Calculated properties

* the gas-phase reaction CoBr → Co + Br: a collision-limit estimate on CCSD(T)//PBE0-D3(BJ) (remark: not checked against measurements; a large T1 diagnostic) log10 of an upper bound on the high-pressure rate constant in s⁻¹ (200 °C) -14.7, log10 of an upper bound on the high-pressure rate constant in s⁻¹ (300 °C) -9.6, log10 of an upper bound on the high-pressure rate constant in s⁻¹ (400 °C) -5.9
* cubic SiC (3C, F-43m) with 3.12% of the silicon atoms replaced by arsenic (1.5×10²¹ cm⁻³), neutral dopants in a periodic supercell, lattice constants fixed at the undoped r2SCAN values, -43m site symmetry: r²SCAN (remark: not checked against measurements) mean nearest-neighbor distance of As 1.929 Å, displacement of As from the lattice site 0.00 Å, mean nearest-neighbor distance of the replaced atom in the undoped host 1.887 Å